Simulation summary

* monoclinic SrCaPtCuAl$_4$ (Pm): r2SCAN+SOC (remark: doubtful: it includes the strain energy of another functional's geometry) energy of mixing from Sr2PtCuAl4 and Ca2PtCuAl4 in the Amm2 structure 9.378 meV/atom